Computed values

a single Mo adatom on Co(0001) with a quarter monolayer of C | RPBE (remark: the adatom is metastable, as it's lower once it enters or rearranges the surface; the added element's arrangement is assumed) | Δz from the clean surface's topmost atom, at the most stable binding site: 1.05 angstrom | absolute Hirshfeld spin moment of the adatom at its most stable site: 0.46 μ_B